{"formula": "zero-bias junction of w-AlN(0001) with Si-terminated CoSi₂(001) on both sides", "case": "ferroelectric thickness 8 cation layers, mismatch strain applied to fluorite-phase CoSi₂, abrupt junctions, one domain", "xc": "PBEsol on r2SCAN+rVV10 geometries", "remark": "the same calculation in r2SCAN+rVV10 missed its lab check; an electrode reconstructed; includes any change in the interface's bonding", "n-type SBH difference between polarization states (away from minus toward the electrode) [eV]": -1.07}
{"formula": "metal-ferroelectric-metal stack of (001)-oriented P4mm KNbO₃ and Pd(001) electrodes at zero bias", "case": "17 cation planes thick, ending in KO, fcc Pd strained to fit the film, abrupt single-domain model", "xc": "spin-polarized r2SCAN+rVV10 on geometries relaxed without spin", "remark": "the same calculation in r2SCAN+rVV10 missed its lab check; includes any change in the interface's bonding", "n-type SBH difference between polarization states (away from minus toward the electrode) [eV]": 0.82}
{"formula": "a shorted capacitor of tetragonal (P4mm) PbTiO3 (001) between Pd(001) electrodes", "case": "17 cation planes thick, ending in TiO2, fcc Pd strained to fit the film, abrupt single-domain model", "xc": "PBEsol on r2SCAN+rVV10 geometries", "remark": "the same calculation in r2SCAN+rVV10 missed its lab check; carriers spilled into the film in r2SCAN+rVV10, so barriers and fields reflect a pinned band edge, not the interface; includes any change in the interface's bonding", "n-type SBH difference between polarization states (away from minus toward the electrode) [eV]": 1.00}
{"formula": "tetragonal (P4mm) BaTiO₃(001) sandwiched between SrO-terminated SrRuO₃(001) electrodes under short-circuit conditions", "case": "17 cation planes thick, ending in TiO2, cubic perovskite SrRuO3 strained to fit the film, abrupt single-domain model, with Zr in place of all the outermost cations at its top interface, at the top electrode", "xc": "PBEsol on r2SCAN+rVV10 geometries", "remark": "the same calculation in r2SCAN+rVV10 missed its lab check; a band edge is near the Fermi level in r2SCAN+rVV10, so carriers may spill into the film; includes any change in the interface's bonding", "n-type SBH difference between polarization states (away from minus toward the electrode) [eV]": 0.24}
{"formula": "a shorted capacitor of wurtzite Al0.67Sc0.33N (0001) between N-ended WN(0001) electrodes", "case": "8 cation planes thick, ordered alloy with zigzag chains of the rarer cation, NiAs-type WN strained to fit the film, abrupt single-domain model", "xc": "LDA on r2SCAN+rVV10 geometries", "remark": "the same calculation in r2SCAN+rVV10 missed its lab check; an electrode reconstructed; a band edge is near the Fermi level in r2SCAN+rVV10, so carriers may spill into the film; includes any change in the interface's bonding", "n-type SBH difference between polarization states (away from minus toward the electrode) [eV]": -0.35}
{"formula": "w-Al₀.₆₇Sc₀.₃₃N(0001) capacitor (Pt(111) electrodes, shorted, V = 0)", "case": "8 cation planes thick, ordered alloy with zigzag chains of the rarer cation, fcc Pt strained to fit the film, abrupt single-domain model, with 1/3 N added for each outermost cation at its top interface, at the bottom electrode", "xc": "PBEsol with a finer k-mesh on r2SCAN+rVV10 geometries", "remark": "the same calculation in r2SCAN+rVV10 missed its lab check; includes any change in the interface's bonding", "n-type SBH difference between polarization states (away from minus toward the electrode) [eV]": -0.30}
{"formula": "WZ Al₀.₆₇Sc₀.₃₃N(0001) between B-terminated TiB₂(0001) plates with no voltage across them", "case": "8 cation layers, cation-ordered alloy with the minority species in zigzag chains, AlB₂-structured TiB₂ strained into lattice match with the film, sharp-interface monodomain model", "xc": "TASK on r2SCAN+rVV10 geometries", "remark": "the same calculation in r2SCAN+rVV10 missed its lab check; the electrode is strained by up to 6.8%; an electrode reconstructed; includes any change in the interface's bonding", "n-type SBH difference between polarization states (away from minus toward the electrode) [eV]": -1.63}
{"formula": "a shorted capacitor of polar (Pca21) Hf0.5Zr0.5O2 (001) between W(110) electrodes", "case": "8 cation planes thick, ordered alloy, bcc W strained to fit the film, abrupt single-domain model, polarization counted from cubic fluorite, with 1 O added for each outermost cation at its top interface, at the top electrode", "xc": "RPBE on r2SCAN+rVV10 geometries", "remark": "the same calculation in r2SCAN+rVV10 missed its lab check; includes any change in the interface's bonding", "n-type SBH difference between polarization states (away from minus toward the electrode) [eV]": 0.61}
{"formula": "w-AlN(0001) capacitor (Mo(110) electrodes, shorted, V = 0)", "case": "single-domain film of 6 cation layers, sharp interfaces, bcc Mo electrodes strained to the film lattice", "xc": "RPBE on r2SCAN+rVV10 geometries", "remark": "the same calculation in r2SCAN+rVV10 missed its lab check; the film is so thin that its interfaces distort its middle; includes any change in the interface's bonding", "n-type SBH difference between polarization states (away from minus toward the electrode) [eV]": -0.62}
{"formula": "a shorted capacitor of tetragonal (P4mm) BaTiO3 (001) between Pt(001) electrodes", "case": "17 cation planes thick, ending in BaO, at -2% biaxial strain, fcc Pt strained to fit the film, abrupt single-domain model", "xc": "RPBE on r2SCAN+rVV10 geometries", "remark": "the same calculation in r2SCAN+rVV10 missed its lab check; includes any change in the interface's bonding", "n-type SBH difference between polarization states (away from minus toward the electrode) [eV]": -0.41}
{"formula": "shorted metal-ferroelectric-metal structure of Pca2_1 Hf₀.₅Zr₀.₅O₂(001) with Mo(111) as top and bottom electrodes", "case": "single-domain cation-ordered film of 8 cation layers, sharp interfaces, bcc Mo electrodes strained to the film lattice, P relative to cubic fluorite", "xc": "PBEsol on r2SCAN+rVV10 geometries", "remark": "the same calculation in r2SCAN+rVV10 missed its lab check; the electrode is strained by up to 6.3%; an electrode reconstructed; includes any change in the interface's bonding", "n-type SBH difference between polarization states (away from minus toward the electrode) [eV]": -0.71}
{"formula": "a shorted capacitor of wurtzite Al0.67Sc0.33N (0001) between Ti-ended TiN(111) electrodes", "case": "8 cation planes thick, ordered alloy with zigzag chains of the rarer cation, rock-salt TiN strained to fit the film, abrupt single-domain model, with 1 N added for each outermost cation at its top interface, at the top electrode", "xc": "LDA on r2SCAN+rVV10 geometries", "remark": "the same calculation in r2SCAN+rVV10 missed its lab check; the electrode is strained by up to 5.6%; an electrode reconstructed; includes any change in the interface's bonding", "n-type SBH difference between polarization states (away from minus toward the electrode) [eV]": 0.07}
{"formula": "metal-ferroelectric-metal stack of (001)-oriented P4mm BaTiO₃ and Pd(001) electrodes at zero bias", "case": "17 cation planes thick, ending in BaO, fcc Pd strained to fit the film, abrupt single-domain model", "xc": "PBEsol on r2SCAN+rVV10 geometries", "remark": "the same calculation in r2SCAN+rVV10 missed its lab check; includes any change in the interface's bonding", "n-type SBH difference between polarization states (away from minus toward the electrode) [eV]": 0.26}
{"formula": "a shorted capacitor of polar (Pca21) ZrO2 (001) between Zr(0001) electrodes", "case": "8 cation planes thick, hcp Zr strained to fit the film, abrupt single-domain model, polarization counted from cubic fluorite", "xc": "PBEsol on r2SCAN+rVV10 geometries", "remark": "the same calculation in r2SCAN+rVV10 missed its lab check; the electrode is strained by up to 6.2%; an electrode reconstructed; includes any change in the interface's bonding", "n-type SBH difference between polarization states (away from minus toward the electrode) [eV]": -0.20}
{"formula": "zero-bias junction of w-AlN(0001) with Al-terminated NiAl(001) on both sides", "case": "thickness = 8 cation planes, misfit strain applied to the CsCl-type NiAl electrodes, abrupt interfaces and a single domain assumed", "xc": "LDA on r2SCAN+rVV10 geometries", "remark": "the same calculation in r2SCAN+rVV10 missed its lab check; the electrode is strained by up to 6.0%; includes any change in the interface's bonding", "n-type SBH difference between polarization states (away from minus toward the electrode) [eV]": -0.85}
{"formula": "zero-bias junction of w-AlN(0001) with O-terminated IrO₂(100) on both sides", "case": "8 cation monolayers, rutile-phase IrO₂ epitaxially strained to the film, monodomain", "xc": "PBEsol on r2SCAN+rVV10 geometries", "remark": "the same calculation in r2SCAN+rVV10 missed its lab check; an electrode reconstructed; an interface reacted; includes any change in the interface's bonding", "n-type SBH difference between polarization states (away from minus toward the electrode) [eV]": 0.23}
{"formula": "tetragonal (P4mm) PbZr₀.₅Ti₀.₅O₃(001) sandwiched between IrO₂-terminated SrIrO₃(001) electrodes under short-circuit conditions", "case": "17 cation planes thick, ending in PbO, ordered alloy, cubic perovskite SrIrO3 strained to fit the film, abrupt single-domain model", "xc": "PBEsol on r2SCAN+rVV10 geometries", "remark": "the same calculation in r2SCAN+rVV10 missed its lab check; sensitive to spin; includes any change in the interface's bonding", "n-type SBH difference between polarization states (away from minus toward the electrode) [eV]": 1.10}
{"formula": "shorted metal-ferroelectric-metal structure of Pca2_1 Hf₀.₅Zr₀.₅O₂(111) with Ru(0001) as top and bottom electrodes", "case": "6 cation planes thick, ordered alloy, hcp Ru strained to fit the film, abrupt single-domain model, polarization counted from cubic fluorite, with Ta in place of all the outermost cations and 1/2 O added for each outermost cation at its top interface, at the bottom electrode", "xc": "r2SCAN+rVV10", "remark": "this method missed its lab check; includes any change in the interface's bonding", "n-type SBH difference between polarization states (away from minus toward the electrode) [eV]": -0.35, "n-type SBH difference between polarization states (away from minus toward the electrode, scaled to large film thickness) [eV]": -0.33, "effective screening length λ_eff [Å]": -0.046}
{"formula": "shorted metal-ferroelectric-metal structure of Pca2_1 ZrO₂(001) with Ag(111) as top and bottom electrodes", "case": "8 cation layers thick, fcc Ag strained to match the film, abrupt interfaces, single domain, polarization referenced to cubic fluorite", "xc": "TASK on r2SCAN+rVV10 geometries", "remark": "the same calculation in r2SCAN+rVV10 missed its lab check; the electrode is strained by up to 5.3%; includes any change in the interface's bonding", "n-type SBH difference between polarization states (away from minus toward the electrode) [eV]": 0.06}
{"formula": "a shorted capacitor of polar (Pca21) Hf0.5Zr0.5O2 (001) between W-ended WN(0001) electrodes", "case": "8 cation planes thick, ordered alloy, NiAs-type WN strained to fit the film, abrupt single-domain model, polarization counted from cubic fluorite", "xc": "r2SCAN+rVV10", "remark": "this method missed its lab check; the electrode is strained by up to 7.2%; includes any change in the interface's bonding", "n-type SBH difference between polarization states (away from minus toward the electrode) [eV]": 0.05, "n-type SBH difference between polarization states (away from minus toward the electrode, scaled to large film thickness) [eV]": 0.05, "effective screening length λ_eff [Å]": 0.004}
{"formula": "a shorted capacitor of tetragonal (P4mm) KNbO3 (001) between Co-ended CoAl(001) electrodes", "case": "17 cation planes thick, ending in KO, CsCl-type CoAl strained to fit the film, abrupt single-domain model", "xc": "PBEsol with a finer k-mesh on r2SCAN+rVV10 geometries", "remark": "the same calculation in r2SCAN+rVV10 missed its lab check; sensitive to spin; carriers spilled into the film in r2SCAN+rVV10, so barriers and fields reflect a pinned band edge, not the interface; includes any change in the interface's bonding", "n-type SBH difference between polarization states (away from minus toward the electrode) [eV]": 0.57}
{"formula": "w-GaN(0001) capacitor (Au(111) electrodes, shorted, V = 0)", "case": "thickness = 8 cation planes, misfit strain applied to the fcc Au electrodes, abrupt interfaces and a single domain assumed", "xc": "RPBE on r2SCAN+rVV10 geometries", "remark": "the same calculation in r2SCAN+rVV10 missed its lab check; includes any change in the interface's bonding", "n-type SBH difference between polarization states (away from minus toward the electrode) [eV]": 0.75}
{"formula": "(001)-oriented ferroelectric BaTiO₃ film (P4mm) sandwiched between short-circuited cobalt-terminated CoAl(001) electrodes", "case": "17 cation planes with BaO outermost, CoAl (structure type CsCl) strained to the film's in-plane cell, sharp-interface monodomain model", "xc": "RPBE on r2SCAN+rVV10 geometries", "remark": "the same calculation in r2SCAN+rVV10 missed its lab check; sensitive to spin; carriers spilled into the film in r2SCAN+rVV10, so barriers and fields reflect a pinned band edge, not the interface; includes any change in the interface's bonding", "n-type SBH difference between polarization states (away from minus toward the electrode) [eV]": 0.65}
{"formula": "tetragonal (P4mm) PbTiO₃(001) sandwiched between RuO₂-terminated SrRuO₃(001) electrodes under short-circuit conditions", "case": "single-domain PbO-terminated slab, 13 cation layers thick, cubic perovskite SrRuO₃ constrained to the slab's in-plane lattice, abrupt contacts", "xc": "PBEsol on r2SCAN+rVV10 geometries", "remark": "the same calculation in r2SCAN+rVV10 missed its lab check; a band edge is near the Fermi level in r2SCAN+rVV10, so carriers may spill into the film; includes any change in the interface's bonding", "n-type SBH difference between polarization states (away from minus toward the electrode) [eV]": 0.96}
{"formula": "a shorted capacitor of wurtzite GaN (0001) between N-ended MoN(0001) electrodes", "case": "8 cation planes thick, NiAs-type MoN strained to fit the film, abrupt single-domain model", "xc": "PBEsol on r2SCAN+rVV10 geometries", "remark": "the same calculation in r2SCAN+rVV10 missed its lab check; an electrode reconstructed; carriers spilled into the film in r2SCAN+rVV10, so barriers and fields reflect a pinned band edge, not the interface; includes any change in the interface's bonding", "n-type SBH difference between polarization states (away from minus toward the electrode) [eV]": -2.17}
{"formula": "a shorted capacitor of tetragonal (P4mm) PbTiO3 (001) between Rh(001) electrodes", "case": "17 cation planes thick, ending in TiO2, fcc Rh strained to fit the film, abrupt single-domain model", "xc": "PBEsol with a finer k-mesh on r2SCAN+rVV10 geometries", "remark": "the same calculation in r2SCAN+rVV10 missed its lab check; carriers spilled into the film in r2SCAN+rVV10, so barriers and fields reflect a pinned band edge, not the interface; includes any change in the interface's bonding", "n-type SBH difference between polarization states (away from minus toward the electrode) [eV]": 0.78}
{"formula": "a shorted capacitor of tetragonal (P4mm) PbTiO3 (001) between Pt(001) electrodes", "case": "9 cation planes thick, ending in PbO, fcc Pt strained to fit the film, abrupt single-domain model", "xc": "LDA on r2SCAN+rVV10 geometries", "remark": "the same calculation in r2SCAN+rVV10 missed its lab check; the film is so thin that its interfaces distort its middle; includes any change in the interface's bonding", "n-type SBH difference between polarization states (away from minus toward the electrode) [eV]": 0.27}
{"formula": "WZ AlN(0001) between N-terminated MoN(0001) plates with no voltage across them", "case": "thickness = 8 cation planes, misfit strain applied to the NiAs-type MoN electrodes, abrupt interfaces and a single domain assumed", "xc": "PBEsol with a finer k-mesh on r2SCAN+rVV10 geometries", "remark": "the same calculation in r2SCAN+rVV10 missed its lab check; an electrode reconstructed; includes any change in the interface's bonding", "n-type SBH difference between polarization states (away from minus toward the electrode) [eV]": -0.71}
{"formula": "(0001)-oriented wurtzite GaN between short-circuited (110)-oriented CoAl electrodes", "case": "thickness = 8 cation planes, misfit strain applied to the CsCl-type CoAl electrodes, abrupt interfaces and a single domain assumed", "xc": "PBEsol with a finer k-mesh on r2SCAN+rVV10 geometries", "remark": "the same calculation in r2SCAN+rVV10 missed its lab check; sensitive to spin; includes any change in the interface's bonding", "n-type SBH difference between polarization states (away from minus toward the electrode) [eV]": -0.74}
{"formula": "w-Al₀.₆₇Sc₀.₃₃N(0001) capacitor (Al(111) electrodes, shorted, V = 0)", "case": "8 cation planes thick, ordered alloy with zigzag chains of the rarer cation, fcc Al strained to fit the film, abrupt single-domain model, with 1 N added for each outermost cation at its top interface, at the top electrode", "xc": "RPBE on r2SCAN+rVV10 geometries", "remark": "the same calculation in r2SCAN+rVV10 missed its lab check; an electrode reconstructed; a band edge is near the Fermi level in r2SCAN+rVV10, so carriers may spill into the film; includes any change in the interface's bonding", "n-type SBH difference between polarization states (away from minus toward the electrode) [eV]": 1.38}
{"formula": "orthorhombic (Pca2_1) HfO₂(001) ferroelectric capacitor with W-terminated WN(0001) electrodes at zero bias", "case": "sharp-interface monodomain model, 8 cation planes, WN (NiAs prototype) strained to the film's in-plane cell, cubic fluorite reference for P", "xc": "LDA on r2SCAN+rVV10 geometries", "remark": "the same calculation in r2SCAN+rVV10 missed its lab check; the electrode is strained by up to 6.7%; includes any change in the interface's bonding", "n-type SBH difference between polarization states (away from minus toward the electrode) [eV]": -0.39}
{"formula": "t-BaTiO₃(001) (space group P4mm) between TiC(001) electrodes in short circuit", "case": "17 cation planes thick, ending in BaO, rock-salt TiC strained to fit the film, abrupt single-domain model", "xc": "PBEsol with a finer k-mesh on r2SCAN+rVV10 geometries", "remark": "the same calculation in r2SCAN+rVV10 missed its lab check; the electrode is strained by up to 8.2%; carriers spilled into the film in r2SCAN+rVV10, so barriers and fields reflect a pinned band edge, not the interface; includes any change in the interface's bonding", "n-type SBH difference between polarization states (away from minus toward the electrode) [eV]": -0.18}